crystal  case  method  remark  log10 r (r in s⁻¹ per free site) from the gas phase at 1 Torr, 150 °C  log10 r (r in s⁻¹ per free site) from the gas phase at 1 Torr, 250 °C  log10 r (r in s⁻¹ per free site) from the gas phase at 1 Torr, 350 °C
amorphous SiO₂ with 4.1 F/nm²  ligand transfer F* + GeCl4 → Cl* + GeFCl3, which hands Cl to a top Si atom (originally bonded to 3 O and 1 F), cell area 1.45 nm²  transition-state theory on RPBE//r2SCAN+rVV10  r2SCAN+rVV10 missed its lab check on barriers; one patch of a glass that a learned potential made; the surface is metastable, as it has a lower form  -29.1  -23.4  -19.5